We ran r2SCAN+rVV10 on AsCdPSn [I212121, No. 24] and found that its one-dimensional r.m.s. amplitude of vibration of cadmium atoms at 298 K is 0.127 angstrom, its one-dimensional r.m.s. amplitude of vibration of tin atoms at 298 K is 0.101 angstrom, its one-dimensional r.m.s. amplitude of vibration of arsenic atoms at 298 K is 0.105 angstrom and its one-dimensional r.m.s. amplitude of vibration of phosphorus atoms at 298 K is 0.104 angstrom. When BiScSe3 [R3m, No. 160] is calculated with r2SCAN+rVV10, the one-dimensional r.m.s. amplitude of vibration of bismuth atoms at 298 K is 0.106 angstrom, the one-dimensional r.m.s. amplitude of vibration of scandium atoms at 298 K is 0.095 angstrom and the one-dimensional r.m.s. amplitude of vibration of selenium atoms at 298 K is 0.097 angstrom. We ran r2SCAN+rVV10 on Ba2BiInS5 [Cmc21, No. 36] and found that its one-dimensional r.m.s. amplitude of vibration of barium atoms at 298 K is 0.105 angstrom, its one-dimensional r.m.s. amplitude of vibration of bismuth atoms at 298 K is 0.103 angstrom, its one-dimensional r.m.s. amplitude of vibration of indium atoms at 298 K is 0.106 angstrom and its one-dimensional r.m.s. amplitude of vibration of sulfur atoms at 298 K is 0.107 angstrom. We ran r²SCAN on BiCa2O6Sb [R3, No. 146] and found that its one-dimensional r.m.s. amplitude of vibration of calcium atoms at 298 K is 0.085 angstrom, its one-dimensional r.m.s. amplitude of vibration of bismuth atoms at 298 K is 0.076 angstrom, its one-dimensional r.m.s. amplitude of vibration of antimony atoms at 298 K is 0.062 angstrom and its one-dimensional r.m.s. amplitude of vibration of oxygen atoms at 298 K is 0.092 angstrom. When Mn2O8SnSr2 [C2/m, No. 12] is calculated with r2SCAN+U, the one-dimensional r.m.s. amplitude of vibration of strontium atoms at 298 K is 0.075 angstrom, the one-dimensional r.m.s. amplitude of vibration of manganese atoms at 298 K is 0.062 angstrom, the one-dimensional r.m.s. amplitude of vibration of tin atoms at 298 K is 0.063 angstrom and the one-dimensional r.m.s. amplitude of vibration of oxygen atoms at 298 K is 0.079 angstrom. We ran r2SCAN+rVV10 on CdTe3Zn2 [Cc, No. 9] and found that its one-dimensional r.m.s. amplitude of vibration of cadmium atoms at 298 K is 0.139 angstrom, its one-dimensional r.m.s. amplitude of vibration of zinc atoms at 298 K is 0.129 angstrom and its one-dimensional r.m.s. amplitude of vibration of tellurium atoms at 298 K is 0.113 angstrom. We ran r2SCAN+U on SrNiO3 [Pm-3m] and found that its one-dimensional r.m.s. amplitude of vibration of strontium atoms at 298 K is 0.082 angstrom, its one-dimensional r.m.s. amplitude of vibration of nickel atoms at 298 K is 0.062 angstrom and its one-dimensional r.m.s. amplitude of vibration of oxygen atoms at 298 K is 0.120 angstrom. We ran r²SCAN on As2Ga2O7Sr [R32, No. 155] and found that its one-dimensional r.m.s. amplitude of vibration of strontium atoms at 298 K is 0.105 angstrom, its one-dimensional r.m.s. amplitude of vibration of gallium atoms at 298 K is 0.096 angstrom, its one-dimensional r.m.s. amplitude of vibration of arsenic atoms at 298 K is 0.099 angstrom and its one-dimensional r.m.s. amplitude of vibration of oxygen atoms at 298 K is 0.141 angstrom. We ran r²SCAN on berlinite (AlO4P) [P3121, No. 152] and found that its one-dimensional r.m.s. amplitude of vibration of aluminum atoms at 298 K is 0.082 angstrom, its one-dimensional r.m.s. amplitude of vibration of phosphorus atoms at 298 K is 0.081 angstrom and its one-dimensional r.m.s. amplitude of vibration of oxygen atoms at 298 K is 0.112 angstrom. We ran r²SCAN on Al4InS7 [Pmn21, No. 31] and found that its one-dimensional r.m.s. amplitude of vibration of indium atoms at 298 K is 0.143 angstrom, its one-dimensional r.m.s. amplitude of vibration of aluminum atoms at 298 K is 0.104 angstrom and its one-dimensional r.m.s. amplitude of vibration of sulfur atoms at 298 K is 0.117 angstrom. When Au2BaGeS4 [C2221, No. 20] is calculated with r²SCAN, the one-dimensional r.m.s. amplitude of vibration of barium atoms at 298 K is 0.144 angstrom, the one-dimensional r.m.s. amplitude of vibration of gold atoms at 298 K is 0.129 angstrom, the one-dimensional r.m.s. amplitude of vibration of germanium atoms at 298 K is 0.114 angstrom and the one-dimensional r.m.s. amplitude of vibration of sulfur atoms at 298 K is 0.128 angstrom. When NbV3O8 [Cm] is calculated with r2SCAN+U, the one-dimensional r.m.s. amplitude of vibration of niobium atoms at 298 K is 0.059 angstrom, the one-dimensional r.m.s. amplitude of vibration of vanadium atoms at 298 K is 0.064 angstrom and the one-dimensional r.m.s. amplitude of vibration of oxygen atoms at 298 K is 0.084 angstrom. When Al5P3Se3 [Pmm2, No. 25] is calculated with r²SCAN, the one-dimensional r.m.s. amplitude of vibration of aluminum atoms at 298 K is 0.092 angstrom, the one-dimensional r.m.s. amplitude of vibration of phosphorus atoms at 298 K is 0.085 angstrom and the one-dimensional r.m.s. amplitude of vibration of selenium atoms at 298 K is 0.099 angstrom. When Cd2SeTe [R3m, No. 160] is calculated with r2SCAN+rVV10, the one-dimensional r.m.s. amplitude of vibration of cadmium atoms at 298 K is 0.161 angstrom, the one-dimensional r.m.s. amplitude of vibration of tellurium atoms at 298 K is 0.147 angstrom and the one-dimensional r.m.s. amplitude of vibration of selenium atoms at 298 K is 0.136 angstrom. We ran r2SCAN+U on As3FeO9 [Cc, No. 9] and found that its one-dimensional r.m.s. amplitude of vibration of iron atoms at 298 K is 0.083 angstrom, its one-dimensional r.m.s. amplitude of vibration of arsenic atoms at 298 K is 0.081 angstrom and its one-dimensional r.m.s. amplitude of vibration of oxygen atoms at 298 K is 0.113 angstrom. When Ag2BaMnS4 [I222, No. 23] is calculated with r²SCAN, the one-dimensional r.m.s. amplitude of vibration of silver atoms at 298 K is 0.161 angstrom, the one-dimensional r.m.s. amplitude of vibration of barium atoms at 298 K is 0.121 angstrom, the one-dimensional r.m.s. amplitude of vibration of manganese atoms at 298 K is 0.137 angstrom and the one-dimensional r.m.s. amplitude of vibration of sulfur atoms at 298 K is 0.131 angstrom. When GaMnSe3 [Cmc21, No. 36] is calculated with r2SCAN+rVV10, the one-dimensional r.m.s. amplitude of vibration of manganese atoms at 298 K is 0.106 angstrom, the one-dimensional r.m.s. amplitude of vibration of gallium atoms at 298 K is 0.112 angstrom and the one-dimensional r.m.s. amplitude of vibration of selenium atoms at 298 K is 0.110 angstrom. When Ga2SSe2 [Imm2, No. 44] is calculated with r2SCAN+rVV10, the one-dimensional r.m.s. amplitude of vibration of gallium atoms at 298 K is 0.106 angstrom, the one-dimensional r.m.s. amplitude of vibration of selenium atoms at 298 K is 0.102 angstrom and the one-dimensional r.m.s. amplitude of vibration of sulfur atoms at 298 K is 0.118 angstrom. We ran r2SCAN+rVV10 on Zn2Sn2As3P [C2] and found that its one-dimensional r.m.s. amplitude of vibration of zinc atoms at 298 K is 0.108 angstrom, its one-dimensional r.m.s. amplitude of vibration of tin atoms at 298 K is 0.094 angstrom, its one-dimensional r.m.s. amplitude of vibration of arsenic atoms at 298 K is 0.093 angstrom and its one-dimensional r.m.s. amplitude of vibration of phosphorus atoms at 298 K is 0.092 angstrom. We ran r²SCAN on beta-Cu2O7V2 [C2/c, No. 15] and found that its one-dimensional r.m.s. amplitude of vibration of copper atoms at 298 K is 0.092 angstrom, its one-dimensional r.m.s. amplitude of vibration of vanadium atoms at 298 K is 0.083 angstrom and its one-dimensional r.m.s. amplitude of vibration of oxygen atoms at 298 K is 0.120 angstrom. When RbPt(SO4)2 [P-1] is calculated with r²SCAN, the one-dimensional r.m.s. amplitude of vibration of rubidium atoms at 298 K is 0.150 angstrom, the one-dimensional r.m.s. amplitude of vibration of platinum atoms at 298 K is 0.104 angstrom, the one-dimensional r.m.s. amplitude of vibration of sulfur atoms at 298 K is 0.112 angstrom and the one-dimensional r.m.s. amplitude of vibration of oxygen atoms at 298 K is 0.135 angstrom. We ran r²SCAN on AuLaO3 [P21/m, No. 11] and found that its one-dimensional r.m.s. amplitude of vibration of lanthanum atoms at 298 K is 0.075 angstrom, its one-dimensional r.m.s. amplitude of vibration of gold atoms at 298 K is 0.072 angstrom and its one-dimensional r.m.s. amplitude of vibration of oxygen atoms at 298 K is 0.089 angstrom. We ran r²SCAN on AgCuF4 [P21/c, No. 14] and found that its one-dimensional r.m.s. amplitude of vibration of silver atoms at 298 K is 0.105 angstrom, its one-dimensional r.m.s. amplitude of vibration of copper atoms at 298 K is 0.096 angstrom and its one-dimensional r.m.s. amplitude of vibration of fluorine atoms at 298 K is 0.130 angstrom. We ran r²SCAN on P4PdSi4 [P1, No. 1] and found that its one-dimensional r.m.s. amplitude of vibration of palladium atoms at 298 K is 0.078 angstrom, its one-dimensional r.m.s. amplitude of vibration of silicon atoms at 298 K is 0.079 angstrom and its one-dimensional r.m.s. amplitude of vibration of phosphorus atoms at 298 K is 0.077 angstrom. We ran r2SCAN+rVV10 on MgCd4Se5 [R3m] and found that its one-dimensional r.m.s. amplitude of vibration of magnesium atoms at 298 K is 0.133 angstrom, its one-dimensional r.m.s. amplitude of vibration of cadmium atoms at 298 K is 0.153 angstrom and its one-dimensional r.m.s. amplitude of vibration of selenium atoms at 298 K is 0.133 angstrom. When Mn2RhSe4 [Cm, No. 8] is calculated with r²SCAN, the one-dimensional r.m.s. amplitude of vibration of manganese atoms at 298 K is 0.108 angstrom, the one-dimensional r.m.s. amplitude of vibration of rhodium atoms at 298 K is 0.083 angstrom and the one-dimensional r.m.s. amplitude of vibration of selenium atoms at 298 K is 0.096 angstrom. We ran r²SCAN on Zn2MnS3 [Cc] and found that its one-dimensional r.m.s. amplitude of vibration of zinc atoms at 298 K is 0.108 angstrom, its one-dimensional r.m.s. amplitude of vibration of manganese atoms at 298 K is 0.109 angstrom and its one-dimensional r.m.s. amplitude of vibration of sulfur atoms at 298 K is 0.097 angstrom. We ran r2SCAN+rVV10 on AuO4S [P-1, No. 2] and found that its one-dimensional r.m.s. amplitude of vibration of gold atoms at 298 K is 0.129 angstrom, its one-dimensional r.m.s. amplitude of vibration of sulfur atoms at 298 K is 0.124 angstrom and its one-dimensional r.m.s. amplitude of vibration of oxygen atoms at 298 K is 0.151 angstrom. When NiO6PbSe2 [Cmc21, No. 36] is calculated with r2SCAN+U, the one-dimensional r.m.s. amplitude of vibration of lead atoms at 298 K is 0.112 angstrom, the one-dimensional r.m.s. amplitude of vibration of nickel atoms at 298 K is 0.085 angstrom, the one-dimensional r.m.s. amplitude of vibration of selenium atoms at 298 K is 0.087 angstrom and the one-dimensional r.m.s. amplitude of vibration of oxygen atoms at 298 K is 0.110 angstrom. We ran r²SCAN on AgCa2O6Ru [R3, No. 146] and found that its one-dimensional r.m.s. amplitude of vibration of silver atoms at 298 K is 0.080 angstrom, its one-dimensional r.m.s. amplitude of vibration of calcium atoms at 298 K is 0.096 angstrom, its one-dimensional r.m.s. amplitude of vibration of ruthenium atoms at 298 K is 0.071 angstrom and its one-dimensional r.m.s. amplitude of vibration of oxygen atoms at 298 K is 0.096 angstrom. We ran r2SCAN+U on K3CrO4 [Fmm2] and found that its one-dimensional r.m.s. amplitude of vibration of potassium atoms at 298 K is 0.142 angstrom, its one-dimensional r.m.s. amplitude of vibration of chromium atoms at 298 K is 0.099 angstrom and its one-dimensional r.m.s. amplitude of vibration of oxygen atoms at 298 K is 0.129 angstrom. When Ag3NO3Se [R3c, No. 161] is calculated with r²SCAN, the one-dimensional r.m.s. amplitude of vibration of silver atoms at 298 K is 0.159 angstrom, the one-dimensional r.m.s. amplitude of vibration of nitrogen atoms at 298 K is 0.133 angstrom, the one-dimensional r.m.s. amplitude of vibration of selenium atoms at 298 K is 0.111 angstrom and the one-dimensional r.m.s. amplitude of vibration of oxygen atoms at 298 K is 0.146 angstrom.